With HSE06 on r²SCAN geometries, we obtain for a metal with a share of the trapped electrons at an O vacancy holding one H (charge -1; with two electrons trapped on metals) in amorphous Ga-Zn-O with Ga:Zn = 1:1 (remark: such values missed their lab check; a learned potential made the glass; most sites are probably less stable than at charge +1) a maximum magnitude of C_Q(⁷¹Ga) over 8 such Ga sites of 30.2 MHz and a 1σ dispersion of the absolute quadrupole coupling constant C_Q of gallium-71 over 8 sites occupied by gallium of 4.9 MHz.